First-principles data

DFT (LDA) run on Ca4Mg3 (11-20) surface (R-3, #148), 14.9 Å thin film (remark: doubtful: it includes the strain energy of another functional's geometry) finished: surface energy γ = 0.67 J m-2